Computed values

HSE06 hybrid DFT run on Al₂GaP₂N in Imm2 finished: calculated E_gap = 1.64 eV
MACE-MPA-0 (machine-learned potential) run on HfNbC₂ (hafnium niobium carbide) in P6̄m2 finished: bulk modulus B = 246 GPa